trigonal Cd4ZnHgSe2Te4 [P3m1, trigonal]
functional: GGA-PBEsol
formation enthalpy: -0.37 eV atom⁻¹

ZrPtCo5Ge6 [Cmm2]
functional: GGA-PBE
remark: doubtful: it includes the strain energy of another functional's geometry
formation enthalpy: -0.30 eV atom⁻¹

monoclinic W2VGeSi5 [Cm, monoclinic]
functional: GGA-PBEsol
remark: doubtful: it includes the strain energy of another functional's geometry
formation enthalpy: -0.40 eV atom⁻¹

rock-salt RbCl [Fm-3m]
functional: GGA-PBE
formation enthalpy: -2.03 eV atom⁻¹
experiment: formation enthalpy = -430.4 kJ/mol (rock-salt, 298 K)

CdCl2-type NiCl2 [R-3m]
functional: vdW-DF-cx
formation enthalpy: -0.84 eV atom⁻¹
experiment: formation enthalpy = -305.3 kJ/mol (298 K)

InSbSTe2, two-dimensional crystal
functional: DFT-LDA
formation enthalpy: -0.21 eV atom⁻¹

tetragonal V5Ge3 [I4/mcm, tetragonal]
functional: PET-OMAD-S (machine-learned potential)
formation enthalpy: -0.44 eV atom⁻¹
experiment: formation enthalpy = -331.8 kJ/mol, or -0.4299 eV/atom (tetragonal, 298 K)

rhombohedral AgInSe2 [R-3m, rhombohedral]
functional: r²SCAN
remark: doubtful: it includes the strain energy of another functional's geometry
formation enthalpy: -0.45 eV atom⁻¹
experiment: AgInSe2 (I-42d): formation enthalpy = -0.6265 eV/atom